{"formula": "C15 V2Ta", "case": "Pb_{V}, 1 out of 16", "xc": "SCAN", "average DOS within approximately ±0.4 eV of the Fermi level [states/eV per atom]": 0.887}
{"formula": "In6O", "sg": "R-3m", "case": "F_{O}, 1 out of 4", "xc": "DFT-HSE06", "remark": "doubtful", "average DOS within approximately ±0.4 eV of the Fermi level [states/eV per atom]": 0.333}
{"formula": "UAuCu4", "sg": "F-43m", "case": "neutral U-on-Au antisite, 24-atom cell", "xc": "DFT-PBEsol", "remark": "not the ground state", "average DOS within approximately ±0.4 eV of the Fermi level [states/eV per atom]": 1.241}
{"formula": "NbHf2TiO8", "sg": "Pmm2", "case": "Er_{Hf} (site 2 of 2), 1 out of 4", "xc": "DFT-r2SCAN", "average DOS within approximately ±0.4 eV of the Fermi level [states/eV per atom]": 0.300, "near-EF spin polarization [%]": -58.03, "net μ_spin per cell [μB]": 2.521, "highest spin moment of any atom [μB]": 2.895}
{"formula": "AlPdPt2", "sg": "Fmmm", "xc": "MVS", "average DOS within approximately ±0.4 eV of the Fermi level [states/eV per atom]": 0.510}
{"formula": "WC-type RuB", "case": "Ir_{Ru}, 1 out of 18", "xc": "DFT-r2SCAN", "average DOS within approximately ±0.4 eV of the Fermi level [states/eV per atom]": 0.281}
{"formula": "Sc5RhAg4", "sg": "P4/mmm", "xc": "DFT-PBEsol", "average DOS within approximately ±0.4 eV of the Fermi level [states/eV per atom]": 0.891}
{"formula": "ikunolite (Bi4S3)", "sg": "R-3m", "case": "Te_{S} (6-fold site), 1 out of 12", "xc": "r²SCAN+D3(BJ)", "average DOS within approximately ±0.4 eV of the Fermi level [states/eV per atom]": 0.179}